Computed values

formula, space group, system, theory, result
Zr-doped Ni Σ5(310) grain boundary, -, -, VASP (PBEsol), boundary energy -0.247 J/m²; segregation energy -1.99 eV per solute; embrittling potency -0.900 eV per solute; segregation energy of the least bound solute -1.99 eV
CuRhTa2S4, P-1, no spin, DFT (r2SCAN), density 7.48 g/cm³; cohesive energy 5.46 eV/atom; states at Fermi level 0.029 per eV per atom